Within SevenNet-0 (machine-learned potential), Mn2CoAl2B2 in Cmmm, no. 65 (remark: doubtful: it relaxed to a cell whose proportions differ from the given one's by over 8%) is found to have a bulk modulus of 200 GPa.